Computed values

Task: estimate the DFT (PBE) result for wurtzite GaSb in P63mc (started as Cmc21).
Answer: energy relative to the Pm-3m structure -281.8 meV/atom

Task: estimate the PBE+U result for orthorhombic Cr₃CdLaO₇ in Cmm2.
Answer: magnetic moment 0.75 μB/atom

Task: estimate the WC result for monoclinic GeSi₃O₈ in C2/m.
Answer: electron effective mass 0.46 m_e

Measurements on unstrained MnB2 (P6/mmm) find an ordered moment of 2.6 μB (for Mn, 77 K).
Task: estimate the DFT-LDA result for hexagonal MnB₂ in P6/mmm (biaxially strained by +1.6% in the (0001) plane, cell otherwise fixed).
Answer: density of states within about 0.4 eV of the Fermi level 0.331 states/eV per atom and largest spin moment on one atom 2.050 μB

Task: estimate the MACE-MPA-0 (machine-learned potential) result for rhombohedral HgGeSb₂ in R3m (+1.6% [0001] uniaxial strain, lateral dimensions fixed).
Answer: energy relative to the unstrained cell 1.414 meV/atom and uniaxial stress, positive in tension 0.844 GPa

Q: What does SCAN give for monoclinic Al₃GaZn₂O₈ in Cm (remark: doubtful)?
A: The hole mass (harmonic mean over directions) is 1.560 m_e.

Task: estimate the r2SCAN meta-GGA result for Ti3TaNb4Ru8 in P4mm (+0.5% biaxial strain in the (100) plane).
Answer: volume 15.4 Å³/atom

Q: What does DFT (PBEsol) give for trigonal Ga₂PCl in P3m1?
A: The density of states within about 0.4 eV of the Fermi level is 0.157 states/eV per atom.